compound	system	theory	remark	ω_im of Cl in the fixed host, lowest of three modes [cm⁻¹]	partial-Hessian vibrational frequency (only the Cl atom displaced, middle of three modes) [cm⁻¹]	Cl vibrational frequency (frozen host, highest of three modes) [cm⁻¹]
additional Cl atom in a-TiSi	top of the lowest-barrier long-range migration path in one cell, titanium neighbors at 2.18, 2.24 and 2.35 Å	r2SCAN	a learned potential made the glass	52	254	468